DFT results

* Cu1 Mg4 Zn1 (I422): PBEsol electrical resistivity at 300 K 5.2 uOhm cm
* Cu1 Lu1 O2 (P63/mmc): r²SCAN incompressibility 106 GPa